Computed values

r2SCAN+rVV10 run on clean Ir(111) surface, surface Ir atom (bonded to 9 Ir, and to Ir of the adsorbate; level with the adsorbate-free surface's top heavy atom; one of 2 alike) beside intact adsorbed (1,5-cyclooctadiene)(ethylcyclopentadienyl)iridium, adsorption density 0.63 nm⁻² (remark: partly dissociated, with a bond stretched by over 18%) finished: shortest bond length Ir-Ir = 2.68 Å, longest bond length Ir-Ir = 2.75 Å, bond length Ir-Ir (to the adsorbate) = 2.63 Å